Calculations on triclinic CsH2O9P3 (P1, triclinic) with DD-r2SCANH with spin-orbit coupling yield a calculated energy band gap of 10.52 eV.
With PBE, we obtain for tetragonal CsRbSe (P4/nmm, tetragonal) a calculated energy band gap of 1.79 eV.
With PBE, we obtain for Li3Ni2Ga3 (Pn-3m) a magnetization M of 0.00 μB/atom.
With HSE06, we obtain for tetragonal Na4O5W (I4, tetragonal) a calculated energy band gap of 5.22 eV.
Calculations on triclinic Fe2Rb4S5 (P-1, triclinic) with PBE yield a calculated energy band gap of 1.08 eV.
With G₀W₀@r2SCAN, we obtain for rhombohedral As2CdRb4 (R-3m, rhombohedral) a minimum direct gap from r²SCAN-based G₀W₀ of 1.73 eV and a difference between the direct and fundamental band gaps (G0W0 from r2SCAN) of 0.13 eV.
With HSE06, we obtain for cubic At2Hg3Te2 (I2_13, cubic) a calculated Eg^dir of 2.12 eV.
With r2SCANh, we obtain for LaLu3O6 (R-3) a volume per atom of 14.4 A^3/atom.